r2SCAN predicts that the hcp Ru Σ13 (31-40)[0001] symmetric tilt grain boundary containing P (one solute per 0.83 nm² of GB, occupying the Ru site that is most compressed) (remark: this method missed its lab check) has a segregation energy ΔE_seg from a bulk Ru substitutional site (negative if bound) of -1.55 eV.